Simulation summary

formula	space group	case	functional	remark	result
PbV3	Cmcm	-	r²SCAN+rVV10	-	electronic DOS in a window of about ±0.2 eV centered on the Fermi energy 0.737 states/eV per atom
EuHCl	P4/nmm	+1% uniaxial strain along [110], other dimensions held	PBEsol+U	-	maximum spin magnetic moment on a single atom 6.780 μB
Ga2Cu2SeTe3	Amm2	-	PBEsol	doubtful: it relaxed to a cell whose proportions differ from the given one's by over 8%	E_f -0.24 eV per atom
AuSrO2	C2/m	-1.5% [010] uniaxial strain	MS-B86bl	-	volume 16.3 Å^3/atom